Calculated properties

We ran r²SCAN+rVV10 on Al₂InGaSe₆ in R3 (under 6 GPa pressure) and found that its cell volume per atom is 20 Å3/atom.